Compound; Symmetry; System; Method; Remark; Result
TiCo₅Al₄; P4/mmm, no. 123; -; DFT-PBEsol; -; "average DOS within approximately ±0.2 eV of the Fermi level 0.577 states/eV per atom; spin polarisation near the Fermi level 10.29 %; largest local spin magnetic moment μ_spin 0.209 μB"
Cu₂CrGeSe₄; I4̄2m, no. 121; +1.5% biaxial strain in the (001) plane; DFT-r2SCAN; -; "average DOS within approximately ±0.2 eV of the Fermi level 0.282 states/eV per atom; spin polarisation near the Fermi level 98.55 %; largest local spin magnetic moment μ_spin 3.741 μB"
Ca₃Au₂AgTl₃; P6̄2m, no. 189; -; TPSS; doubtful; average DOS within approximately ±0.2 eV of the Fermi level 0.540 states/eV per atom
VCo₂Pb; I4/mmm, no. 139; on the lattice of VCo2Ge; PBEsol+SOC; -; "average DOS within approximately ±0.2 eV of the Fermi level 1.439 states/eV per atom; largest local spin magnetic moment μ_spin 0.717 μB; maximum magnitude of the site-projected orbital moment 0.024 μB"
Mn₂CoN; P6̄m2, no. 187; -; DFT-PBEsol; -; "average DOS within approximately ±0.2 eV of the Fermi level 1.127 states/eV per atom; ⟨vF⟩ 2.320 10⁵ m/s; spin polarisation near the Fermi level 19.21 %; largest local spin magnetic moment μ_spin 1.002 μB"
W₂Si; P3̄1m, no. 162; +2% biaxial strain in the (0001) plane; TASK; -; average DOS within approximately ±0.2 eV of the Fermi level 0.380 states/eV per atom
Ta6SiC2; P-6; -; DFT-PBEsol; -; average DOS within approximately ±0.2 eV of the Fermi level 0.659 states/eV per atom
PtPdSi₂; Fm3̄m, no. 225; -; HSE12; -; "average DOS within approximately ±0.2 eV of the Fermi level 0.226 states/eV per atom; ⟨vF⟩ 12.26 10⁵ m/s"
Nb3BC3; Imm2; -; DFT-HSE06; -; average DOS within approximately ±0.2 eV of the Fermi level 0.291 states/eV per atom
W₂VS₃Se₃; Cm, no. 8; +3% biaxial strain in the (100) plane, other dimensions held; rev-vdW-DF2; -; "average DOS within approximately ±0.2 eV of the Fermi level 0.391 states/eV per atom; strain energy 14.13 meV per atom; average in-plane stress (tensile positive) 3.831 GPa"
CoNi2Se4; C2/m; +1% biaxial strain in the (010) plane; vdW-DF-cx; -; average DOS within approximately ±0.2 eV of the Fermi level 0.658 states/eV per atom
Ta₃Ti₅; R32, no. 155; -; LAK; -; average DOS within approximately ±0.2 eV of the Fermi level 1.331 states/eV per atom
Ti5ZnPb2; I4/mmm; -; DFT-PBEsol; -; average DOS within approximately ±0.2 eV of the Fermi level 1.185 states/eV per atom
TiNiCu₄Al₂; Pmmm, no. 47; -2% biaxial strain in the (010) plane; DFT-r2SCAN; -; average DOS within approximately ±0.2 eV of the Fermi level 0.577 states/eV per atom
Mo₄RhPt; F4̄3m, no. 216; on the lattice of Cr4RhPt; DFT-r2SCAN; -; average DOS within approximately ±0.2 eV of the Fermi level 0.620 states/eV per atom
Cd2SeTe; P4/nmm; -; rev-vdW-DF2; -; average DOS within approximately ±0.2 eV of the Fermi level 0.353 states/eV per atom
Ni₃AgSb₂Bi; Cm, no. 8; +1.5% uniaxial strain along [001]; DFT-r2SCAN; -; "average DOS within approximately ±0.2 eV of the Fermi level 0.421 states/eV per atom; strain energy 1.290 meV per atom; tension-positive uniaxial stress 1.418 GPa"
V₄C₃O; R3̄m, no. 166; -; DFT-r2SCAN; -; average DOS within approximately ±0.2 eV of the Fermi level 0.506 states/eV per atom
ZrNb₂Mn; P4/mmm, no. 123; +3% uniaxial strain along [110]; vdW-DF2; -; "average DOS within approximately ±0.2 eV of the Fermi level 1.032 states/eV per atom; ⟨vF⟩ 3.439 10⁵ m/s; strain energy 2.351 meV per atom; tension-positive uniaxial stress 1.666 GPa"
YAuPb; P6₃/mmc, no. 194; on the lattice of YCuPb; DFT-PBEsol; -; average DOS within approximately ±0.2 eV of the Fermi level 0.496 states/eV per atom
B19 MoRh; -; +2% biaxial strain in the (100) plane; AM05; -; "average DOS within approximately ±0.2 eV of the Fermi level 0.864 states/eV per atom; ⟨vF⟩ 4.538 10⁵ m/s"
In₂Al₃N₃P₂; R3m, no. 160; -; SCAN; -; average DOS within approximately ±0.2 eV of the Fermi level 0.071 states/eV per atom
Sc₄MoIr₃; I4/mmm, no. 139; -; MS1; -; average DOS within approximately ±0.2 eV of the Fermi level 0.701 states/eV per atom
Sc₄Fe; I4/m, no. 87; +3% uniaxial strain along [001], other dimensions held; DFT-PBEsol; -; "average DOS within approximately ±0.2 eV of the Fermi level 1.095 states/eV per atom; strain energy 8.142 meV per atom; tension-positive uniaxial stress 4.207 GPa"